Calculations on Al3Zn2Y [#12] with DFT (r2SCAN) yield an interband ε2 (0.5 eV) of 77, an interband ε2 (0.75 eV) of 59, an interband ε2 (1 eV) of 53, an interband ε2 (1.25 eV) of 51, an interband ε2 (1.5 eV) of 43 and an interband ε2 (2 eV) of 33.
Calculations on AlNbZr2 [#123] with DFT (r2SCAN) yield an interband ε2 (0.5 eV) of 53, an interband ε2 (0.75 eV) of 37, an interband ε2 (1 eV) of 28, an interband ε2 (1.25 eV) of 24, an interband ε2 (1.5 eV) of 23 and an interband ε2 (2 eV) of 20.
With DFT (r2SCAN), we obtain for NiCo5 [#65] an interband ε2 (3 eV) of 17 and an interband ε2 (5 eV) of 3.9.
With DFT (r2SCAN), we obtain for ZnCuMg6Ba2 [#225] an interband ε2 (0.5 eV) of 16, an interband ε2 (0.75 eV) of 17, an interband ε2 (1 eV) of 25, an interband ε2 (1.25 eV) of 32, an interband ε2 (1.5 eV) of 26 and an interband ε2 (2 eV) of 20.
Calculations on W4Nb5 [#139] with DFT (r2SCAN) yield an interband ε2 (0.5 eV) of 82, an interband ε2 (0.75 eV) of 47, an interband ε2 (1 eV) of 37, an interband ε2 (1.25 eV) of 27, an interband ε2 (1.5 eV) of 24 and an interband ε2 (2 eV) of 24.
With DFT (r2SCAN), we obtain for CuIrHf4 [#123] an interband ε2 (0.5 eV) of 66, an interband ε2 (0.75 eV) of 57, an interband ε2 (1 eV) of 39, an interband ε2 (1.25 eV) of 36, an interband ε2 (1.5 eV) of 27 and an interband ε2 (2 eV) of 17.
Calculations on AlFe4Zr [#216] with DFT (r2SCAN) yield an interband ε2 (3 eV) of 17 and an interband ε2 (5 eV) of 10.
Calculations on CuHfGe2 [#129] with DFT (r2SCAN) yield an interband ε2 (0.5 eV) of 40, an interband ε2 (0.75 eV) of 27, an interband ε2 (1 eV) of 31, an interband ε2 (1.25 eV) of 34, an interband ε2 (1.5 eV) of 26 and an interband ε2 (2 eV) of 23.
With DFT (r2SCAN), we obtain for Au3AgCs4 [#25] an interband ε2 (3 eV) of 4.5 and an interband ε2 (5 eV) of 3.7.
Calculations on Ta4ZrS8 [#194] with DFT (r2SCAN) yield an interband ε2 (0.5 eV) of 3.7, an interband ε2 (0.75 eV) of 6.5, an interband ε2 (1 eV) of 9.2, an interband ε2 (1.25 eV) of 8.0, an interband ε2 (1.5 eV) of 9.8 and an interband ε2 (2 eV) of 9.5.
Calculations on Zr8C5N3 [#166] with DFT (r2SCAN) yield an interband ε2 (0.5 eV) of 9.3, an interband ε2 (0.75 eV) of 3.6, an interband ε2 (1 eV) of 4.1, an interband ε2 (1.25 eV) of 3.1, an interband ε2 (1.5 eV) of 3.6 and an interband ε2 (2 eV) of 3.9.
Calculations on Rh9Hf3Y3Si2 [#189] with DFT (r2SCAN) yield an interband ε2 (0.5 eV) of 66, an interband ε2 (0.75 eV) of 42, an interband ε2 (1 eV) of 32, an interband ε2 (1.25 eV) of 28, an interband ε2 (1.5 eV) of 27 and an interband ε2 (2 eV) of 15.
With DFT (r2SCAN), we obtain for Al10Os2Yb [#63] an interband ε2 (0.5 eV) of 51, an interband ε2 (0.75 eV) of 30, an interband ε2 (1 eV) of 26, an interband ε2 (1.25 eV) of 27, an interband ε2 (1.5 eV) of 23 and an interband ε2 (2 eV) of 26.
With DFT (r2SCAN), we obtain for RhNb5Ti2 [#55] an interband ε2 (0.5 eV) of 126, an interband ε2 (0.75 eV) of 73, an interband ε2 (1 eV) of 50, an interband ε2 (1.25 eV) of 40, an interband ε2 (1.5 eV) of 33 and an interband ε2 (2 eV) of 23.
Calculations on LaPd2Cu [Pnma] with DFT (r2SCAN) yield an interband ε2 (0.5 eV) of 63, an interband ε2 (0.75 eV) of 37, an interband ε2 (1 eV) of 27, an interband ε2 (1.25 eV) of 24, an interband ε2 (1.5 eV) of 21 and an interband ε2 (2 eV) of 18.
With DFT (r2SCAN), we obtain for Fe6Ge2N [P4/mmm] an interband ε2 (0.5 eV) of 56, an interband ε2 (0.75 eV) of 51, an interband ε2 (1 eV) of 36, an interband ε2 (1.25 eV) of 34, an interband ε2 (1.5 eV) of 32 and an interband ε2 (2 eV) of 23.
With DFT (r2SCAN), we obtain for orthorhombic NbCaO3 an interband ε2 (3 eV) of 0.10 and an interband ε2 (5 eV) of 1.8.
With r2SCAN+rVV10, we obtain for Zn3BaSb3 [#148] an interband ε2 (3 eV) of 12 and an interband ε2 (5 eV) of 10.
Calculations on Nb5Sr5O17 [#58] with DFT (r2SCAN) yield an interband ε2 (0.5 eV) of 18, an interband ε2 (0.75 eV) of 4.1, an interband ε2 (1 eV) of 0.34, an interband ε2 (1.25 eV) of 0.15, an interband ε2 (1.5 eV) of 0.09 and an interband ε2 (2 eV) of 0.04.
Calculations on TiTa6W5 [Immm] with DFT (r2SCAN) yield an interband ε2 (3 eV) of 18 and an interband ε2 (5 eV) of 20.
With DFT (r2SCAN), we obtain for Ir4Hf3Mg [#166] an interband ε2 (0.5 eV) of 45, an interband ε2 (0.75 eV) of 24, an interband ε2 (1 eV) of 16, an interband ε2 (1.25 eV) of 16, an interband ε2 (1.5 eV) of 17 and an interband ε2 (2 eV) of 13.
With DFT (r2SCAN), we obtain for NiAu6Zn5 [Immm] an interband ε2 (0.5 eV) of 79, an interband ε2 (0.75 eV) of 40, an interband ε2 (1 eV) of 34, an interband ε2 (1.25 eV) of 31, an interband ε2 (1.5 eV) of 24 and an interband ε2 (2 eV) of 12.
With DFT (r2SCAN), we obtain for Mg4PdAg2In [R-3m] an interband ε2 (0.5 eV) of 51, an interband ε2 (0.75 eV) of 28, an interband ε2 (1 eV) of 17, an interband ε2 (1.25 eV) of 18, an interband ε2 (1.5 eV) of 31 and an interband ε2 (2 eV) of 20.
With DFT (r2SCAN), we obtain for GaHf4C2S [#187] an interband ε2 (0.5 eV) of 45, an interband ε2 (0.75 eV) of 35, an interband ε2 (1 eV) of 29, an interband ε2 (1.25 eV) of 22, an interband ε2 (1.5 eV) of 24 and an interband ε2 (2 eV) of 16.